First-principles data

With HSE06, we obtain for MnGaNO (space group Pca21) (remark: not the ground state; doubtful) a RI at 589 nm of 2.219.
With HSE06+BSE, we obtain for rhombohedral ZnSc<sub>2</sub>SnO<sub>6</sub> (space group R3) (remark: doubtful: differences from other cells or methods may come from unequal k-meshes, smearings or other settings) a RI at 589 nm of 2.115.
Calculations on tetragonal CaHgGe (space group P4/nmm) with PBEsol (remark: doubtful: two programs disagree under PBEsol) yield a RI at 589 nm of 3.717.